Crystal; System; Theory; Remark; Quadrupole coupling C_Q of ¹⁷O [MHz]
amorphous InGaZnO4 of low density (5.53 g/cm³); "O atom (bonded to 2 In and 1 Zn; 2.84 Å from the defect) at interstitial H (charge +1; as a hydroxyl; nearest metals Ga at 2.3 Å, Zn at 2.6 Å, Zn at 2.7 Å, Ga at 2.9 Å and In at 3.1 Å)"; HSE06 on r2SCAN geometries; "such values missed their lab check; a learned potential made the glass"; 5.10